Simulation summary

Crystal & Space group & System & Theory & Remark & Result \\
\hline
Al$_{0.75}$Sc$_{0.25}$N:Zn (rock salt, 6.25 cation% Zn, 2.08% of N sites vacant for charge compensation) & - & zero stress, one Al$_{33}$Sc$_{12}$Zn$_3$N$_{47}$ special quasirandom structure (SQS) & HSE06 on r2SCAN+rVV10 geometries & the same calculation in r2SCAN+rVV10 missed its lab check & relative energy (wurtzite phase = 0) 159.3 meV per formula unit \\
noncrystalline SiO$_2$ surface with 4.1 OH per 100 Å² & - & etch step (*O)2SiF2 + H2(g) → (*O)SiHF2 + *OH (H2 breaking the Si-O back bond; once the site has reacted with 1 HF), Si center, neighbors before reaction F (1.57 Å), F (1.58 Å), O (1.60 Å) and O (1.61 Å), scission of the 1.61 Å bond, 1.45 nm² cell & r2SCAN+rVV10 & not checked against measurements; one patch of a glass that a learned potential made; one site of one small amorphous model; the surface is metastable, as it has a lower form & adsorption energy of the pre-reaction complex (negative if exothermic) -0.04 eV; relative energy of the product (separated reactants = 0) 0.79 eV; E(product) − E(separated reactants) at the best site found 0.69 eV \\
2×1-reconstructed Ge(001), otherwise H-terminated & - & reaction Si2H5* → SiH* + SiH4(g) (elimination from an adsorbed fragment; the group's SiH3 leaves with one of its own H atoms) at the two atoms of one dimer (Ge-Si2H5 and Ge-H), 2.56 nm² surface cell & rev-vdW-DF2//r2SCAN+rVV10 & not checked against measurements & E$_{rxn}$ to fully separated products 1.78 eV; ΔE$_{rxn}$ (adsorbed products, before desorption) 1.56 eV; ΔE$_{des}$ of the gaseous product 0.22 eV \\
nickel disilicide & Fm$\bar{3}$m, #225 & isolated 1.24 nm thick (111) slab, 12 atomic layers thick, terminated on each side by Si 0.78 Å above the next Ni plane before relaxation, ordered top-side F adsorption at 8×10¹⁴ atoms/cm², [1$\bar{2}$1] transport at 300 K & PBEsol on rescaled r2SCAN geometries & not checked against measurements & Sharvin conductance per unit width with E$_F$ shifted by -0.2 eV 8.13 G₀/nm; Sharvin conductance per unit width with E$_F$ shifted by -0.1 eV 7.91 G₀/nm; Sharvin conductance per unit width with E$_F$ shifted by +0.1 eV 8.01 G₀/nm; Sharvin conductance per unit width with E$_F$ shifted by +0.2 eV 8.62 G₀/nm \\
gas-phase reaction Ag(OH) → Ag + OH & - & - & a collision-limit estimate on ωB97M-V//PBE0-D3(BJ) & not checked against measurements & maximum possible log10 k∞ at 200 °C, k∞ in s⁻¹ -11.5; maximum possible log10 k∞ at 300 °C, k∞ in s⁻¹ -6.8; maximum possible log10 k∞ at 400 °C, k∞ in s⁻¹ -3.5 \\
($\bar{1}$01) twin grain boundary of β-Ga$_2$O$_3$ & - & - & DFT (PBEsol) & not checked against measurements & separation work 1.63 J/m2 \\
SiBr$_2$Cl_ads → SiBrCl_ads + Br_ads on silicon-terminated tetragonal WSi$_2$(112) & - & - & harmonic transition-state theory on optB88-vdW//rev-vdW-DF2 & the same calculation in rev-vdW-DF2 missed its lab check on barriers & log10 k$_{fwd}$ (s⁻¹) at 200 °C 10.0; log10 k$_{fwd}$ (s⁻¹) at 300 °C 10.4; log10 k$_{fwd}$ (s⁻¹) at 400 °C 10.7; common logarithm of the rate constant of the back reaction in s⁻¹ per site, at 300 °C and unit coverages 6.8 \\
isolated neutral Mn–Tl diatomic system & - & pair energy minus the sum of the isolated-atom energies, lowest state found & scalar-relativistic LDA & not checked against measurements; lacks spin-orbit coupling, which matters here & energy relative to the separated atoms at R = 1 Å 177.8 eV; energy relative to the separated atoms at R = 1.1 Å 116.4 eV; energy relative to the separated atoms at R = 1.2 Å 77.17 eV; energy relative to the separated atoms at R = 1.3 Å 51.38 eV; energy relative to the separated atoms at R = 1.4 Å 33.73 eV; energy relative to the separated atoms at R = 1.5 Å 21.84 eV \\
O vacancy in the near-interface region of SiO$_2$ on polar-face GaN & - & 3.0 Å into the amorphous SiO2 from interface 1, the Ga face, (0001), of GaN against SiO2, total charge 0, reaction: Si-Si + H2 → Si-H + H-Si & HISS & one path at one site in one model; may include a change elsewhere in the stack; not checked against measurements & formation energy of the initial state from the neutral site and gas-phase H$_2$ 0.07 eV; E$_{TS}$ relative to neutral site + H$_2$(g) 2.94 eV; ΔE$_{FS}$ vs. neutral site + H$_2$(g) -0.14 eV \\
gas-phase reaction Ti(OMe)3(OiPr) → Ti(OH)(OMe)3 + propene & - & - & PBE0-D3(BJ) & not checked against measurements & enthalpy change of the reaction at 298 K 80.2 kJ mol⁻¹; entropy change of the reaction at 298 K and 1 bar 182 J/(mol K) \\
gas-phase dissociative electron attachment e⁻ + TiMeF3 → TiMeF2⁻ + F & - & - & PBE0-D3(BJ)//ωB97X-D3(BJ) & not checked against measurements; a ground state's spin is unsure & E$_{th}$ (thermochemical, 0 K) 5.04 eV \\
crystalline InGaZnO$_4$ (R3m) at a substitutional Ti doping level of 1.4×10²¹/cm³ (Zn-site fraction 11.1%) & - & crystalline, Ga and Zn in distinct layers, ordered neutral dopants, lattice constants fixed at pristine r2SCAN values, SOC neglected & DFT (r2SCAN) & the same calculation in HSE06 missed its lab check; dopant states pin the Fermi level, so the carrier count is an estimate & Moss–Burstein shift from rigid-band filling of the pure host to the same electron concentration 1.477 eV; optical effective mass m*$_{opt}$ from rigidly filling the undoped host's conduction band with as many electrons 0.512 m_e; rigid-band unscreened plasma energy of the pristine host at equal electron density 2.08 eV \\